Compound & Symmetry & System & Theory & Remark & Result \\
\hline
TlIO3 & R3m & holes & r2SCAN + SOC & - & thermopower S with 1e+18 carriers/cm³ at 600 K 658 μV K⁻¹; thermopower S with 1e+19 carriers/cm³ at 600 K 460 μV K⁻¹; thermopower S with 1e+20 carriers/cm³ at 600 K 268 μV K⁻¹; thermopower S with 1e+21 carriers/cm³ at 600 K 130 μV K⁻¹ \\
silver bismuth tungstate & I$\bar{4}$ & at 300 K & r2SCAN & - & phononic part of the thermal conductivity 1.1 W/mK; κ$_{lat}$ without phonon-isotope scattering 1.1 W/mK; lattice thermal conductivity at a grain size of 100 nm 1.0 W/mK; thermal diffusivity α (lattice only) 0.45 mm²/s; C$_{V}$ 2.40 MJ/(m³ K); heat-capacity-weighted anharmonic linewidth-to-frequency ratio in percent 7.4 \\
Na$_{2}$C$_{6}$O$_{4}$Br$_{2}$·4H$_{2}$O & P$\bar{1}$ & electrons & HSE06 + SOC & The electrons are so heavy that they may hop rather than move in bands, which the calculation assumes & thermopower S with 1e+18 carriers/cm³ at 600 K -732 μV K⁻¹; thermopower S with 1e+19 carriers/cm³ at 600 K -533 μV K⁻¹; thermopower S with 1e+20 carriers/cm³ at 600 K -334 μV K⁻¹; thermopower S with 1e+21 carriers/cm³ at 600 K -126 μV K⁻¹ \\
Ba$_{3}$GdInS$_{6}$ & R$\bar{3}$c & - & r2SCAN+rVV10 & - & average on-site force constant of Ba 69 N/m; average on-site force constant of Gd 136 N/m; average on-site force constant of In 129 N/m; average on-site force constant of S 89 N/m \\